Calculated properties

compound; space group; system; method; remark; result
AlAs (aluminum arsenide); -; Cuᵢ center, charge +1, defect conc. 1E20 cm-3, w/o free-carrier scattering; PBEsol (partly with r2SCAN force constants) + T-matrix and Boltzmann transport; "the same calculation in r2SCAN missed its lab check on dopants that give free carriers; the defect's scattering is probably a little low"; "average phonon-defect scattering rate at 0.5 THz 0.022 ns⁻¹; average phonon-defect scattering rate at 1 THz 0.85 ns⁻¹; average phonon-defect scattering rate at 1.5 THz 74 ns⁻¹; average phonon-defect scattering rate at 2 THz 58 ns⁻¹; average phonon-defect scattering rate at 3 THz 64 ns⁻¹; average phonon-defect scattering rate at 4 THz 120 ns⁻¹"
an isolated pair of neutral W and Pb atoms; -; lowest electronic state found, relative to the separate atoms; scalar-relativistic ωB97M-V; not checked against measurements; "energy relative to the separated atoms at R = 1 Å 349.2 eV; energy relative to the separated atoms at R = 1.1 Å 224.0 eV"
*AlClI → *AlCl + *I on the Al/Rh-terminated RhAl(110) facet; -; -; r2SCAN+rVV10//rev-vdW-DF2; "this method puts whole depositions too far uphill; a pose with a barely broken bond is lower"; energy change of the surface reaction, each species adsorbed on its own -0.71 eV
an extra Na atom in amorphous AlN; -; charge +1, mean over cells; DFT (r2SCAN); a learned potential made the glass; "Bader net charge qB of Na at the initial site of the migration path 0.83 e; net spin moment at the start of migration 0 μ_B; shortest interatomic distance to Na in the initial state of migration 2.34 Å; host strain energy at the start of the migration path 0.66 eV"
4H-silicon carbide; P6₃mc; V_{C} center, cubic-like C lattice site (k), N↑ − N↓ = 1 at charge +1 and 0 at charge 0 (moments in μB), local-minimum but not lowest-energy structure at charge 0; DFT (r2SCAN); "a lower electronic state was found; from an extrapolated curve; such barriers missed their lab check, and real ones can be far lower"; classical hole trapping barrier from configuration-coordinate potential energy curves, defect charge 0 before capture 0.29 eV
non-crystalline Ga₂O₃; -; "Ga atom (bonded to 5 O; 3.58 Å from the defect) at interstitial H (charge -1; as a hydroxyl; nearest metals Ga at 2.3 Å, Ga at 2.5 Å, Ga at 2.6 Å, Ga at 2.9 Å and Ga at 3.2 Å)"; HSE06 on r2SCAN geometries; "such values missed their lab check; a learned potential made the glass; metals trap two of the electrons, and in HSE06 such forms are almost never as stable as charge +1; includes a lasting rearrangement of the glass"; ⁷¹Ga QCC (C_Q) -5.8 MHz
c-Si (Fd-3m) containing 1.5×10²¹ C atoms per cm³ on lattice sites (3.12 at.%); -; periodically repeated neutral dopants, lattice constants fixed at the undoped r2SCAN values, no SOC; LAK on r2SCAN geometries; not checked against measurements; free-carrier-to-dopant ratio n_free/N_dop (carriers in host bands) 0.00
pristine C54 TiSi₂(001); -; Si atom (bonded to 3 H, and to Si and Ti of the surface) of intact adsorbed Si2H6, adsorbate coverage of 0.64 per nm²; PBEsol ΔSCF on r2SCAN+rVV10 geometries; "not checked against measurements; the thin slab distorts; the surface is metastable, as it has a lower form; partly dissociated, with a bond stretched by over 18%; at best metastable, as a reacted form is lower"; Si 2p3/2 core-level shift relative to Si bonded to 3 H and one Si in gas-phase Si₂H₆ after adding the work function of the adsorbate-free surface -2.81 eV
CCO(ads) → C2(ads) + O(ads) on the Ir(211) surface; -; -; r2SCAN+rVV10//rev-vdW-DF2; not checked against measurements; energy change of the surface reaction, each species adsorbed on its own -0.51 eV
gaseous C(OH); -; name: hydroxocarbon; CCSD(T)//ωB97X-D3(BJ); not checked against measurements; "ionization energy without geometry relaxation 8.46 eV; adiabatic IP 7.94 eV"
gaseous FeOCl⁺; -; quintet, cation of: chlorooxoiron; B2GP-PLYP-D3(BJ)//ωB97X-D3(BJ); spin-contaminated; spin-state splitting Eel(septet) − Eel(quintet) 0.00 eV
planar-constrained hexagonal h-Al₀.₆₇Sc₀.₃₃N with 8.33% of the cations replaced by Y; -; epitaxially strained to the (0001) plane of the wurtzite phase at +2% biaxial strain, single Al₂₈Sc₁₆Y₄N₄₈ SQS; DFT-PBEsol; not checked against measurements; "cell parameter a 3.400 Å; lattice constant c 4.455 Å"